- beta-magnesium molybdate, Ag_Mg (site 1 of 2), 1 in 4: DFT-r2SCAN unit-cell parameter a 10.24 Å, unit cell dimension b 9.602 Å, cell parameter along the c axis 7.043 Å, average distance from the dopant site to its 6 nearest neighbors 2.235 Å, atomic volume change ΔΩ/Ω_0 3.757 %
- Cs2AgAuCl2Br4 (I4/mmm), I_Cl, 1 in 8: DFT-r2SCAN unit-cell parameter a 7.686 Å, cell parameter along the c axis 11.42 Å, mean dopant–nearest-neighbour distance 2.654 Å, atomic volume change ΔΩ/Ω_0 1.804 %